[LAK ΔSCF on r²SCAN geometries] a-InGaZnO4 (cooling rate 270 K/ps), In atom (with a share of the trapped electrons; neighbours O at 2.22, 2.24 and 2.36 Å; nearest metal Ga at 3.05 Å; 2.69 Å from the defect) at interstitial H (charge -1; as a hydroxyl; nearest metals Zn at 2.5 Å, In at 2.5 Å, In at 2.7 Å, Zn at 2.7 Å and Zn at 2.8 Å) (remark: not checked against measurements; a learned potential made the glass; the structure isn't a minimum in HSE06; it may ionize in a larger cell; metals trap two of the electrons, and in HSE06 such forms are almost never as stable as charge +1; includes a lasting rearrangement of the glass; without the cell's charged background, about 0.2 eV higher per unit of positive charge): core-level In 3d binding-energy shift (relative to its element's mean in the defect-free film) = -0.70 eV
[HSE06 ΔSCF on r²SCAN geometries] non-crystalline In–Ga–Zn oxide with [In]:[Ga]:[Zn] = 5:1:6, In atom (with a share of the trapped electrons; neighbours O at 2.18, 2.22, 2.24 and 2.34 Å; nearest metal Zn at 2.73 Å; 2.71 Å from the defect) at interstitial H (charge -1; as a hydroxyl; nearest metals Zn at 2.3 Å, Zn at 2.4 Å, In at 2.7 Å, In at 2.7 Å and In at 3.1 Å) (remark: not checked against measurements; a learned potential made the glass; metals trap two of the electrons, and in HSE06 such forms are almost never as stable as charge +1; includes a lasting rearrangement of the glass; without the cell's charged background, about 0.2 eV higher per unit of positive charge): core-level In 3d binding-energy shift (relative to its element's mean in the defect-free film) = -0.20 eV
[LAK ΔSCF on r²SCAN geometries] amorphous In-Ga-Zn oxide (In:Ga:Zn = 3:1:1), In atom (neighbours O at 2.12, 2.13, 2.14, 2.17, 2.28 and 2.32 Å; nearest metal In at 3.05 Å; 2.68 Å from the defect) at interstitial H (charge +1; as a hydroxyl; nearest metals In at 2.6 Å, Zn at 2.7 Å, In at 2.7 Å, Ga at 2.7 Å and In at 2.8 Å) (remark: not checked against measurements; a learned potential made the glass; without the cell's charged background, about 0.2 eV higher per unit of positive charge): core-level In 3d binding-energy shift (relative to its element's mean in the defect-free film) = 0.28 eV
[HSE06 ΔSCF on r²SCAN geometries] amorphous In-Zn oxide (In:Zn = 1:3), In atom (with a share of the trapped electrons; neighbours O at 2.17, 2.18, 2.18 and 2.28 Å; nearest metal Zn at 2.86 Å; 1.93 Å from the defect) at an O vacancy (charge 0; the missing O was bonded to 2 In and 2 Zn; nearest metals Zn at 1.6 Å, Zn at 1.8 Å, In at 1.9 Å, In at 2.8 Å and Zn at 2.9 Å) (remark: not checked against measurements; a learned potential made the glass): core-level In 3d binding-energy shift (relative to its element's mean in the defect-free film) = 0.03 eV
[r²SCAN ΔSCF] amorphous In-Ga-Zn oxide (In:Ga:Zn = 1:1:4), In atom (with a share of the trapped electrons; neighbours O at 2.06, 2.21, 2.29 and 2.31 Å; nearest metal Zn at 2.61 Å; 2.68 Å from the defect) at interstitial H (charge -1; as a hydroxyl; nearest metals Zn at 2.4 Å, Zn at 2.6 Å, Zn at 2.6 Å, Ga at 2.7 Å and In at 2.7 Å) (remark: not checked against measurements; a learned potential made the glass; the structure isn't a minimum in HSE06; it may ionize in a larger cell; metals trap two of the electrons, and in HSE06 such forms are almost never as stable as charge +1; without the cell's charged background, about 0.2 eV higher per unit of positive charge): core-level In 3d binding-energy shift (relative to its element's mean in the defect-free film) = -0.77 eV
[HSE06 ΔSCF on r²SCAN geometries] amorphous In-Ga-Zn oxide (In:Ga:Zn = 2:1:1), In atom (with a share of the trapped electrons; neighbours O at 2.08, 2.11, 2.21 and 2.27 Å; nearest metal In at 3.03 Å; 2.26 Å from the defect) at an O vacancy holding one H (charge -1; as H on metal; the missing O was bonded to 2 In and 1 Ga; nearest metals In at 1.9 Å, Ga at 2.1 Å, In at 2.3 Å, Zn at 2.7 Å and Zn at 3.2 Å) (remark: not checked against measurements; a learned potential made the glass; it may ionize in a larger cell; metals trap two of the electrons, and in HSE06 such forms are almost never as stable as charge +1; without the cell's charged background, about 0.2 eV higher per unit of positive charge): core-level In 3d binding-energy shift (relative to its element's mean in the defect-free film) = -0.67 eV
[PBEsol ΔSCF on HSE06 geometries] amorphous Al2O3/amorphous In3GaZn2O8 heterostructure, In atom (bonded to 6 O at 2.07 to 2.46 Å; 3.1 Å from the defect's centre; 1.4 Å into the amorphous In3GaZn2O8 from the interface) at interstitial H (charge +1; 1.2 Å into the amorphous Al2O3 from the interface) in a stack (remark: atoms' shifts narrowly missed their lab check; one small model of the interface; includes a wider rearrangement of the stack): core-level In 3d binding-energy shift (relative to the mean line inside the amorphous In3GaZn2O8 without the defect) = 0.55 eV, initial-state part of the In 3d shift (relative to the mean line inside the amorphous In3GaZn2O8 without the defect) = 0.49 eV, final-state (screening) part of the In 3d shift (relative to the mean line inside the amorphous In3GaZn2O8 without the defect) = 0.06 eV
[LAK ΔSCF on r²SCAN geometries] non-crystalline In–Ga–Zn oxide with [In]:[Ga]:[Zn] = 10:1:1, In atom (neighbours O at 2.01, 2.04, 2.11, 2.37 and 2.40 Å; nearest metal In at 3.06 Å; 2.48 Å from the defect) at an O vacancy (charge +2; the missing O was bonded to 3 In; nearest metals In at 2.3 Å, In at 2.5 Å, In at 3.0 Å, In at 3.2 Å and In at 3.5 Å) (remark: not checked against measurements; a learned potential made the glass; without the cell's charged background, about 0.2 eV higher per unit of positive charge): core-level In 3d binding-energy shift (relative to its element's mean in the defect-free film) = 0.61 eV